Calculated properties

formula	symmetry	system	method	result
MnPdPtO6	P-31c	-	rev-vdW-DF2	highest spin moment of any atom 2.742 Bohr magnetons; ΔE vs. P312 order -0.272 meV atom⁻¹
Tl₂Cu₂ZrSe₄	No. 12	+1% biaxial strain in the (001) plane, other dimensions held	r2SCAN	E(ε) − E(0) 1.406 meV atom⁻¹; mean in-plane normal stress in the tension-positive convention 1.064 GPa